| Formula | Space group | Theory | Theoretical least direct gap by G0W0 with spin-orbit coupling [eV] | Theoretical excess of the least direct gap over the band gap by G0W0 with spin-orbit coupling [eV] |
|---|---|---|---|---|
| Ag2Zn2TeO6 | C2/m | G0W0@r2SCAN (with r2SCAN's spin-orbit coupling added) | 2.65 | 0.13 |
| Cd4ZnTe5 | R3m | G0W0@r2SCAN (with r2SCAN's spin-orbit coupling added) | 1.52 | 0.00 |
| ZrTi₂O₆ | P1, no. 1 | G0W0@r2SCAN (with r2SCAN's spin-orbit coupling added) | 4.54 | 0.00 |
| Ba₃Lu₂O₆ | Cmce, no. 64 | G0W0@r2SCAN (with r2SCAN's spin-orbit coupling added) | 4.07 | 0.00 |
| Bi2SiO5 | Cmc21 | G0W0@r2SCAN (with r2SCAN's spin-orbit coupling added) | 4.25 | 0.10 |
| In₂Se₂S | I4₁md, no. 109 | G0W0@r2SCAN (with r2SCAN's spin-orbit coupling added) | 2.81 | 0.00 |
| LiSbF4 | P21/c | G0W0@r2SCAN (with r2SCAN's spin-orbit coupling added) | 8.46 | 0.00 |
| BiSc(BO₃)₂ | R3̄, no. 148 | G0W0@r2SCAN (with r2SCAN's spin-orbit coupling added) | 5.49 | 0.27 |
| CsAg₂InS₃ | P2₁/c, no. 14 | G0W0@r2SCAN (with r2SCAN's spin-orbit coupling added) | 2.22 | 0.04 |
| NaNb₂O₄(AsO₄) | P2₁/c, no. 14 | G0W0@r2SCAN (with r2SCAN's spin-orbit coupling added) | 4.94 | 0.02 |
| Mg₂In₂Te₅ | P3̄m1, no. 164 | G0W0@r2SCAN (with r2SCAN's spin-orbit coupling added) | 1.23 | 0.00 |
| CaPbTi2O6 | Amm2 | G0W0@r2SCAN (with r2SCAN's spin-orbit coupling added) | 4.29 | 0.01 |